Cr adatom on Re(0001) / r²SCAN+rVV10 (remark: functionals disagree on its spin) / nearest Re neighbor distance in the transition-state geometry of the most favorable hop: 2.58 Å / saddle-point height over the outermost atom of the clean surface, lowest-energy hopping path: 2.16 Å / Bader charge at the saddle point of the lowest-barrier hop: 0.52 e / adatom spin moment magnitude (Hirshfeld) at the lowest-barrier hopping saddle point: 4.24 Bohr magnetons